Computed values

Compound, Symmetry, Case, Functional, Remark, Result
Pb2CdS2Se, "Cm, No. 8", "(001) biaxial strain, ε = +1%", LC-ωPBE+SOC, -, computed smallest direct gap 4.918 eV
Cs2PtI2Br2, "Pmm2, No. 25", -, TM, -, volume 44.6 Å³/atom
CaMg5As4, "P-3m1, No. 164", -, PET-OMAD-S (machine-learned potential), -, shear modulus (Hill average) 29.28 GPa; Young's modulus (Hill average) 73.97 GPa; elastic constant C11 97.77 GPa; elastic constant C12 41.99 GPa; elastic constant C13 27.35 GPa; elastic constant C33 83.37 GPa
Tl2Pb2S3, "C2/m, No. 12", "(001) biaxial strain, ε = -1%", vdW-DF-cx, -, volume 27.8 Å³/atom
TiAu4, "I4/m, No. 87", -, vdW-DF-C09, -, density of states within about 0.4 eV of the Fermi level 0.738 states/eV per atom
ordered Zr0.5Ti0.5V5, "C2/m, No. 12", -, PET-OMat-S (machine-learned potential), doubtful: the cell and its end members may not have kept one structure, energy of mixing from TiV5 and ZrV5 in the Cmmm structure 4.950 meV/atom
CdHg5S4Te2, "P3m1, No. 156", -, PBEsol+SOC, doubtful: it includes the strain energy of another functional's geometry, formation energy -0.21 eV/atom
MnAu4, "I4/m, No. 87", -, DFT-HSE06, -, volume 17.3 Å³/atom
InSbTe4, C2/m, -, optB88-vdW, without LO-TO splitting, highest zone-center phonon 136 cm-1
In3GaSbAs3, "Amm2, No. 38", -, r²SCAN+D3(BJ), -, volume 28.1 Å³/atom
NaBHfO4, "I-4, No. 82", -, TPSS, doubtful: it includes the strain energy of another functional's geometry, formation energy -2.68 eV/atom
BeZnS2, "Pmc2_1, No. 26", -, vdW-DF3-opt1, -, lowest optical phonon at the zone centre (negative if imaginary) 79.75 cm⁻¹